Relaxed structures from a DFT study of Cu on Zr's site in ZrN (Fm-3m)

They can include metastable forms and reference structures, such as a clean host or a free molecule. Learned potentials proposed many of the starting structures, and made any amorphous part.

A periodic cell (CuN64Zr63), relaxed in PBEsol:
128
Lattice="0 9.1045 9.1045 9.1045 0 9.1045 9.1045 9.1045 0" pbc="T T T"
Zr 4.549 4.554 0.004
N 2.277 2.275 2.278
Zr 2.257 4.548 2.291
N 4.552 4.552 2.272
Zr 4.556 6.814 2.259
N 6.829 6.827 2.279
Zr 6.885 9.106 2.269
N 9.111 9.097 2.343
Zr 11.327 9.105 2.256
Zr 4.548 4.556 4.55
Zr 9.108 4.557 4.549
N 9.105 6.835 4.541
N 6.834 9.104 4.537
N 11.373 9.103 4.534
N 9.105 11.374 4.542
N 4.549 2.27 4.55
Zr 6.81 2.26 4.553
Zr 0.003 4.555 4.552
N 2.271 4.552 4.554
N 6.833 4.555 4.55
Zr 2.29 6.846 4.557
N 4.552 6.833 4.554
Zr 6.814 6.849 4.556
Zr 11.395 6.846 4.557
Zr 4.55 9.101 4.551
Zr 9.107 9.102 4.61
Zr 6.816 11.36 4.555
Zr 11.393 11.361 4.556
Zr 4.551 2.293 6.845
N 6.825 2.279 6.826
N 9.103 4.537 6.834
Zr 11.363 4.55 6.815
N 4.549 4.555 6.835
Zr 6.844 4.552 6.812
N 2.277 6.827 6.831
Zr 4.555 6.816 6.849
N 6.824 6.826 6.825
Zr 9.101 6.806 6.848
N 11.385 6.824 6.826
Zr 13.659 6.812 6.848
N 4.54 9.103 6.836
Zr 6.843 9.106 6.811
Zr 11.37 9.107 6.814
N 13.669 9.104 6.834
N 6.823 11.385 6.825
Zr 9.102 11.398 6.845
N 11.383 11.385 6.826
Zr 6.849 13.654 6.817
N 9.104 13.673 6.836
Zr 11.359 13.654 6.816
Zr 9.104 2.285 6.85
N 9.106 9.102 6.857
Zr 4.554 11.392 6.851
Zr 9.103 15.941 6.886
Cu 8.815 0.288 8.819
N 9.111 2.325 9.111
N 6.833 4.54 9.105
N 11.373 4.535 9.105
Zr 9.105 4.602 9.106
N 4.533 6.835 9.107
Zr 6.812 6.838 9.103
N 9.107 6.843 9.108
Zr 11.4 6.842 9.103
N 13.679 6.835 9.105
Zr 2.254 6.881 9.106
Zr 15.957 6.866 9.105
N 2.341 9.098 9.113
Zr 4.608 9.101 9.108
N 6.856 9.102 9.108
Zr 9.11 9.098 9.112
N 11.366 9.102 9.109
Zr 13.606 9.104 9.106
N 15.883 9.098 9.112
Zr 2.268 11.324 9.105
N 4.535 11.374 9.106
Zr 6.81 11.366 9.104
N 9.106 11.353 9.108
Zr 11.403 11.363 9.103
N 13.671 11.376 9.105
Zr 15.923 11.36 9.107
Zr 9.107 13.6 9.108
N 6.834 13.668 9.106
N 11.373 13.669 9.107
Zr 13.651 13.661 9.109
N 9.111 15.867 9.112
Zr 9.103 2.251 11.343
Zr 9.104 15.954 11.329
N 9.104 4.529 11.375
Zr 4.556 6.814 11.364
N 6.825 6.824 11.386
Zr 9.101 6.809 11.368
N 11.386 6.823 11.387
N 4.539 9.103 11.375
Zr 6.846 9.107 11.404
N 9.107 9.101 11.367
Zr 11.366 9.107 11.401
N 13.673 9.104 11.375
Zr 4.555 11.393 11.361
N 6.823 11.384 11.384
Zr 9.101 11.396 11.372
N 11.385 11.383 11.386
Zr 13.659 11.395 11.365
N 15.932 11.381 11.382
Zr 6.848 13.653 11.394
N 9.105 13.676 11.375
Zr 11.362 13.652 11.396
N 13.655 13.658 11.377
Zr 15.951 13.654 11.398
N 11.382 15.93 11.384
Zr 9.105 9.104 13.608
Zr 6.813 6.845 13.66
N 9.104 6.835 13.675
N 6.832 9.105 13.673
N 11.373 9.105 13.681
N 9.104 11.375 13.67
Zr 11.396 11.362 13.66
N 13.658 11.375 13.66
N 11.376 13.658 13.656
Zr 13.653 13.66 13.655
N 15.938 13.655 13.66
N 13.655 15.937 13.656
Zr 13.652 18.205 13.653
Zr 6.849 9.104 15.925
N 9.11 9.098 15.885
N 11.38 11.381 15.934
N 13.658 13.655 15.94
N 15.932 15.932 15.934
Zr 11.341 9.105 15.959
